Formula; Case; Functional; Result
surface reaction CH3CH(CH3)NC(CH3)NC(CH2)CH2* + O* ⟶ CH3CH(CH2)NC(CH3)NC(CH2)CH2* + OH* on the Cu(111) slab; -; rev-vdW-DF2; "C-H separation at the saddle point for the dissociating bond 1.48 Å; TS H···O distance (bond formation) 1.21 Å; modulus of the imaginary harmonic frequency of the transition structure on a rigid slab 1434 cm-1; q_ads(TS), net Bader charge -1.59 e; E_ZPE(TS) − E_ZPE(IS) -0.16 eV"
the reaction CH3* → CH2* + H* on Mo(110) precovered with 5.3 CH3 per nm²; 1.12 nm² cell; rev-vdW-DF2; "C-H separation at the saddle point for the dissociating bond 1.63 Å; modulus of the imaginary harmonic frequency of the transition structure on a rigid slab 932 cm-1; q_ads(TS), net Bader charge -0.82 e; E_ZPE(TS) − E_ZPE(IS) -0.13 eV"